DFT results

Q: What does r2SCAN+rVV10 on r2SCAN geometries give for cleavage along a (111) plane doped with Ti at Rh sites in rhodium metal in #225 (4.0 Ti per nm² or 1 per 4 primitive cells of the plane, neutral cell, cut between atomic planes 2.19 Å apart) (remark: the same calculation in r2SCAN missed its lab check; r2SCAN probably overstates the clean faces' magnetism)?
A: The change in relaxed ideal work of fracture per Ti atom (energy at the new surface minus that in the bulk, negative if embrittling) is 0.29 eV and the relative change in relaxed W_sep vs. the pure crystal is 3.5 %.